| Formula | Symmetry | Theory | Result |
|---|---|---|---|
| ScPS4 | P21/c | r2SCAN+rVV10 | in-plane electron mass 1.6 m_0; density of states effective mass for electrons 2.4 m_0; effective conduction band density of states (300 K) 9.6e+19 cm⁻³; energy offset of the second conduction band from the first 0.06 eV; effective hole mass 1.6 m_0; intralayer hole effective mass 1.2 m_0 |
| monoclinic C7H5N4Tl | C2/c, #15 | r2SCAN+rVV10 | in-plane electron mass 3.0 m_0; density of states effective mass for electrons 4.2 m_0; effective conduction band density of states (300 K) 2.1e+20 cm⁻³; energy offset of the second conduction band from the first 0.00 eV; effective hole mass 2.2 m_0; intralayer hole effective mass 1.5 m_0 |
| monoclinic barium tin oxide (BaSn2O3) | C2/m, #12 | r2SCAN+rVV10 | in-plane electron mass 0.57 m_0; density of states effective mass for electrons 1.4 m_0; effective conduction band density of states (300 K) 4.2e+19 cm⁻³; energy offset of the second conduction band from the first 1.36 eV; effective hole mass 0.86 m_0; intralayer hole effective mass 0.62 m_0 |
| monoclinic molybdenum oxide (MoO3) | Pc, #7 | r2SCAN+rVV10 | in-plane electron mass 0.72 m_0; density of states effective mass for electrons 2.1 m_0; effective conduction band density of states (300 K) 7.7e+19 cm⁻³; energy offset of the second conduction band from the first 0.63 eV; effective hole mass 2.4 m_0; intralayer hole effective mass 1.6 m_0 |
| monoclinic CdClIO2Pb2 | Cm, #8 | r2SCAN+rVV10 | in-plane electron mass 0.38 m_0; density of states effective mass for electrons 0.72 m_0; effective conduction band density of states (300 K) 1.5e+19 cm⁻³; energy offset of the second conduction band from the first 0.71 eV; effective hole mass 1.3 m_0; intralayer hole effective mass 1.1 m_0 |
| monoclinic lead zirconium chloride (PbZrCl6) | C2/m, #12 | r2SCAN+rVV10 | in-plane electron mass 1.5 m_0; density of states effective mass for electrons 4.0 m_0; effective conduction band density of states (300 K) 2e+20 cm⁻³; energy offset of the second conduction band from the first 0.03 eV; effective hole mass 0.75 m_0; intralayer hole effective mass 0.50 m_0 |
| monoclinic C8H4CaO4 | P2_1/c, #14 | r2SCAN+rVV10 | in-plane electron mass 16 m_0; density of states effective mass for electrons 9.2 m_0; effective conduction band density of states (300 K) 7e+20 cm⁻³; energy offset of the second conduction band from the first 0.00 eV; effective hole mass 12 m_0; intralayer hole effective mass 11 m_0 |
| monoclinic F5O2Sb3 | P2/c, #13 | r2SCAN+rVV10 | in-plane electron mass 1.9 m_0; density of states effective mass for electrons 1.9 m_0; effective conduction band density of states (300 K) 6.7e+19 cm⁻³; energy offset of the second conduction band from the first 0.32 eV; effective hole mass 11 m_0; intralayer hole effective mass 15 m_0 |
| BiAlS3 | Ama2 | r2SCAN+rVV10 | in-plane electron mass 0.77 m_0; density of states effective mass for electrons 0.58 m_0; effective conduction band density of states (300 K) 1.1e+19 cm⁻³; energy offset of the second conduction band from the first 0.50 eV; effective hole mass 1.3 m_0; intralayer hole effective mass 0.98 m_0 |
| monoclinic F6Hg3PaSe2 | C2/m, #12 | r2SCAN+rVV10 | in-plane electron mass 24 m_0; density of states effective mass for electrons 6.0 m_0; effective conduction band density of states (300 K) 3.7e+20 cm⁻³; energy difference from the first conduction band to the next with the same spin 0.09 eV; effective hole mass 5.2 m_0; intralayer hole effective mass 5.6 m_0 |
| monoclinic AlBrCl4Sb2Te2 | C2/c, #15 | r2SCAN+rVV10 | in-plane electron mass 0.15 m_0; density of states effective mass for electrons 0.69 m_0; effective conduction band density of states (300 K) 1.4e+19 cm⁻³; energy offset of the second conduction band from the first 0.47 eV; effective hole mass 0.85 m_0; intralayer hole effective mass 0.57 m_0 |
| monoclinic beryllium tin fluoride (BeSnF4) | P2_1/m, #11 | r2SCAN+rVV10 | in-plane electron mass 0.85 m_0; density of states effective mass for electrons 1.8 m_0; effective conduction band density of states (300 K) 6e+19 cm⁻³; energy offset of the second conduction band from the first 0.00 eV; effective hole mass 2.7 m_0; intralayer hole effective mass 7.1 m_0 |
| monoclinic C4H6FO6Tb | C2/m, #12 | r2SCAN+rVV10 | in-plane electron mass 1.3 m_0; density of states effective mass for electrons 1.9 m_0; effective conduction band density of states (300 K) 6.7e+19 cm⁻³; energy offset of the second conduction band from the first 0.13 eV; effective hole mass 9.4 m_0; intralayer hole effective mass 9.1 m_0 |
| monoclinic INpO2 | P2_1/m, #11 | r2SCAN+rVV10 | in-plane electron mass 3.4 m_0; density of states effective mass for electrons 8.4 m_0; effective conduction band density of states (300 K) 6.1e+20 cm⁻³; energy difference from the first conduction band to the next with the same spin 0.00 eV; effective hole mass 1.3 m_0; intralayer hole effective mass 0.87 m_0 |
| InRhBr6 | C2 | r2SCAN+rVV10 | in-plane electron mass 3.3 m_0; density of states effective mass for electrons 3.7 m_0; effective conduction band density of states (300 K) 1.8e+20 cm⁻³; energy offset of the second conduction band from the first 0.16 eV; effective hole mass 2.2 m_0; intralayer hole effective mass 2.6 m_0 |
| orthorhombic In4SSe3 | Pmn2_1, #31 | r2SCAN+rVV10 | in-plane electron mass 0.48 m_0; density of states effective mass for electrons 0.56 m_0; effective conduction band density of states (300 K) 1e+19 cm⁻³; energy offset of the second conduction band from the first 0.52 eV; effective hole mass 0.67 m_0; intralayer hole effective mass 0.64 m_0 |